Calculated properties

compound & symmetry & method & result \\
\hline
trigonal CsTlCrCl$_{6}$ & P312 & r2SCAN+U+rVV10 & conduction-band effective mass 3.00 mₑ \\
K2UI8 & C2/m, monoclinic & r2SCAN+rVV10 & E$_{form}$ -1.1 eV per atom \\
tetragonal ZnAuTe$_{2}$ & I-42d & r2SCAN+rVV10 & hyperbolic window width 0.00 eV; mean interband ε″ (800–2500 nm) 13 \\
Au2HfBr6 & C2/c & r2SCAN+rVV10 & calculated SOC-corrected minimum direct gap 2.16 eV \\
C7H15BF3N3O3S & P-1 & r2SCAN+rVV10 & E$_{form}$ -0.5 eV per atom \\
hexagonal LaHSe & P6$_{3}$/mmc & r2SCAN meta-GGA & volume 20 Å3/atom \\
Ca2RhSnGe & C2/m, monoclinic & r2SCAN meta-GGA & σ$_{abs}$/V for a small spherical nanoparticle in water at λ = 400–700 nm 22 μm²/μm³; σ$_{abs}$/V for a small spherical nanoparticle in water at λ = 700–1350 nm 8.3 μm²/μm³ \\
orthorhombic Na$_{2}$TiCl$_{4}$ & Pbam & r2SCAN+U & shear modulus μ 13.3 GPa; E 34.5 GPa; Poisson ratio 0.30; volumetric mass density 2.44 g/cm3; bulk modulus 28.5 GPa; universal elastic anisotropy index 0.19 \\
orthorhombic InCrS$_{3}$ & Cmc2$_{1}$ & r2SCAN+rVV10 & elastic stiffness C11 125 GPa; elastic stiffness C12 21.5 GPa; elastic stiffness C13 49.1 GPa; elastic stiffness C22 45.2 GPa; elastic stiffness C23 19.9 GPa; elastic stiffness C33 155 GPa \\
YAcW2N6 & C2/c & r2SCAN meta-GGA & electron density-of-states effective mass 3.9 mₑ; CB effective density of states at 300 K 1.9e+20 per cm³; energy separation between the two lowest conduction bands 0.00 eV; hole mass 1.4 mₑ; valence-band density-of-states effective mass 1.5 mₑ; valence band effective density of states N$_{v}$ at 300 K 4.5e+19 per cm³ \\
orthorhombic Y$_{2}$HfO$_{5}$ & Pnma & r2SCAN meta-GGA & conduction-band effective mass 0.83 mₑ \\
Pu2Ir3Si & R-3m & r2SCAN meta-GGA & net spin moment 0.0 μ_B/atom \\